Simulation summary

compound & symmetry & case & functional & surface energy σ [J m⁻²] \\
\hline
ordered Ge0.75Si0.25O2 & P-4, No. 81 & (110) surface plane & r2SCAN & 1.21 \\
BaAg9 & C2/m, No. 12 & (201) surface plane & PBEsol & 0.62 \\
ordered Cd0.25Zn0.75Se & P6_3mc, No. 186 & (11-20) surface plane & r2SCAN+rVV10 & 0.48 \\
ZnBe4Te5 & I-4m2, No. 119 & (118) surface plane & r2SCAN+rVV10 & 0.67 \\